{"compound": "Mg2Pt9Cu", "space_group": "No. 123", "method": "DFT (r2SCAN)", "bulk elastic modulus [GPa]": 217}
{"compound": "Tl3Cr2USe6", "space_group": "C2/m", "method": "r2SCAN+rVV10", "calculated insulating-spin bandgap [eV]": 0.95}
{"compound": "Ba4Cu3Zn", "space_group": "No. 25", "method": "DFT (r2SCAN)", "remark": "metallic, and in good metals electrons carry most of the heat", "Pugh ratio (K/G)": 1.52, "vl [km/s]": 2.20, "transverse acoustic velocity [km/s]": 1.30, "vm [km/s]": 1.44, "θ_Debye [K]": 130, "minimum lattice thermal conductivity κ_min [W/(m·K)]": 0.25}
{"compound": "CaIn2Bi", "space_group": "No. 119", "method": "r2SCAN+rVV10", "bismuth 6p occupation number per atom": 3.5, "occupied Bi 6p band centre relative to EF [eV]": -2.60}
{"compound": "Rb2VSe5", "space_group": "C2", "method": "r2SCAN+rVV10 shifted to the HSE06 gap", "refractive index in the long-wavelength limit": 2.82, "high-frequency relative permittivity": 7.94, "real refractive index (589 nm)": 2.81, "zero-frequency electronic birefringence Δn(0)": 1.472, "birefringence at 589 nm": 0.400, "threshold energy for direct absorption of 1 per micrometer [eV]": 1.51}
{"compound": "Ni2SbSe2", "space_group": "No. 194", "method": "r2SCAN+rVV10", "resistivity–mean free path product along the worst axis [×10⁻¹⁶ Ω m²]": 47.6}
{"compound": "Sc2Pd5Si3", "space_group": "No. 36", "method": "DFT (r2SCAN)", "D(EF) [per eV per atom]": 0.46}
{"compound": "FeRh5Al4", "space_group": "No. 123", "method": "r2SCAN+SOC", "spin magnetisation [T]": 0.38}
{"compound": "TiNbCAs", "space_group": "No. 187", "method": "DFT (r2SCAN)", "mean net atomic charge of Ti from Bader analysis [e]": 1.60, "mean net atomic charge of Nb from Bader analysis [e]": 1.49, "mean net atomic charge of C from Bader analysis [e]": -1.93, "mean net atomic charge of As from Bader analysis [e]": -1.16}
{"compound": "W5Ge3", "space_group": "No. 140", "method": "DFT (r2SCAN)", "ratio of absorption cross-section to particle volume for a small sphere suspended in water at wavelengths of 400 to 700 nm [μm²/μm³]": 11, "ratio of absorption cross-section to particle volume for a small sphere suspended in water at wavelengths of 700 to 1350 nm [μm²/μm³]": 3.9}
{"compound": "Sc4RuCu2Al", "space_group": "No. 166", "method": "DFT (r2SCAN)", "ε2^inter(3 eV)": 11, "ε2^inter(5 eV)": 10}
{"compound": "CsKTcO4", "space_group": "P21/m", "method": "DFT (r2SCAN)", "spin splitting between the valence band edges [eV]": 3.35, "energy of the other spin channel's band edge above the conduction band minimum [eV]": 0.41}
{"compound": "C4H4ON2S", "space_group": "No. 2", "method": "r2SCAN+rVV10", "VB1–VB2 splitting [eV]": 0.00}
{"compound": "Pd2As2O7", "space_group": "No. 12", "method": "DFT (r2SCAN)", "elastic stiffness constant C11 [GPa]": 87.7, "elastic stiffness constant C12 [GPa]": 48.2, "elastic stiffness constant C13 [GPa]": 57.6, "elastic stiffness constant C22 [GPa]": 217, "elastic stiffness constant C23 [GPa]": 70.5, "elastic stiffness constant C33 [GPa]": 84.3}
{"compound": "Ta3AlB8", "space_group": "P6/mmm", "method": "DFT (r2SCAN)", "unscreened intraband plasma energy [eV]": 5.99, "minimum unscreened ħω_p over polarizations [eV]": 4.99, "plasmonic figure of merit −ε′/ε″ at 633 nm": 0.26, "fraction of incident sunlight absorbed by an opaque specimen [%]": 36, "daylight transmission at 10 nm thickness [%]": 23, "width of the energy range where the principal components of Re ε differ in sign [eV]": 0.00}
{"compound": "GaSnON", "space_group": "No. 29", "method": "r2SCAN+rVV10", "elastic stiffness constant C44 [GPa]": 17.6, "elastic stiffness constant C55 [GPa]": 56.3, "elastic stiffness constant C66 [GPa]": 8.3}
{"compound": "AcSnH", "space_group": "No. 63", "method": "DFT (r2SCAN)", "minimum Ac–H interatomic distance [Å]": 2.63, "minimum Sn–Sn interatomic distance [Å]": 2.88}
{"compound": "Th2TlH4", "space_group": "No. 140", "method": "DFT (r2SCAN)", "plasma energy [eV]": 3.24, "r.m.s. Fermi speed [×10⁵ m/s]": 5.70, "ρ0 × λ [×10⁻¹⁶ Ω m²]": 28.7, "lowest Drude plasma frequency [eV]": 2.73, "ωp,max [eV]": 4.08, "ρ × λ (best axis) [×10⁻¹⁶ Ω m²]": 22.1}
{"compound": "potassium thioarsenite (K3AsS3)", "space_group": "No. 198", "method": "r2SCAN+rVV10", "bulk elastic modulus [GPa]": 20}
{"compound": "CuIn2PS2", "space_group": "I-4m2", "method": "DFT (r2SCAN)", "minimum Cu–S interatomic distance [Å]": 2.33, "minimum In–S interatomic distance [Å]": 2.51, "minimum In–P interatomic distance [Å]": 2.53}
{"compound": "Hf2Rh3Sn2", "space_group": "No. 160", "method": "DFT (r2SCAN)", "minimum Hf–Rh interatomic distance [Å]": 2.71, "minimum Rh–Sn interatomic distance [Å]": 2.72}
{"compound": "HoBi2O4I", "space_group": "P4/mmm", "method": "DFT (r2SCAN)", "Vzz at the Bi nucleus [×10²¹ V/m²]": -21.3, "bismuth electric field gradient (EFG) asymmetry parameter": 0.00, "magnitude of CQ(Bi) [MHz]": 217, "maximum bismuth nuclear quadrupole resonance (NQR) frequency [MHz]": 36.2, "Vzz at the O nucleus [×10²¹ V/m²]": 6.46, "oxygen electric field gradient (EFG) asymmetry parameter": 0.82}
{"compound": "C12H20N2O6", "space_group": "No. 2", "method": "r2SCAN+rVV10", "nitrogen 2p occupation number per atom": 3.6, "centroid of the occupied N 2p PDOS (E_VBM = 0) [eV]": -4.81}
{"compound": "Ni2RhInB", "space_group": "No. 123", "method": "DFT (r2SCAN)", "average Bader volume per Ni atom [Å³]": 11.8, "average Bader volume per Rh atom [Å³]": 16.1, "average Bader volume per In atom [Å³]": 15.6, "average Bader volume per B atom [Å³]": 7.0}